formula & system & theory & atomic volume [Å³ per atom] \\
\hline
beta-Sn$_3$N$_4$ & started as P63/m & r2SCAN+D3(BJ)+SOC & 16.5 \\